Computed values

r2SCAN predicts that the W-C pair (W on Mo's site and interstitial C) in Mo (Im-3m) (separated by 2.18 Å, 4 host atoms adjacent to both, 5 Mo around C, 108-site supercell) has a closest C-Mo contact of 1.95 Å.